First-principles data

r2SCAN+rVV10 run on amorphous In0.56W0.17Al0.15Si0.12O1.815 (remark: a learned potential made the glass) finished: average BEC of Al = 2.89 e, average BEC of In = 3.34 e, average BEC of O = -1.97 e, average BEC of Si = 3.33 e, average BEC of W = 5.03 e
r2SCAN+rVV10 run on amorphous Si0.44Ca0.4Al0.16O1.52 (remark: a learned potential made the glass) finished: average BEC of Al = 2.60 e, average BEC of Ca = 2.36 e, average BEC of O = -1.76 e, average BEC of Si = 3.00 e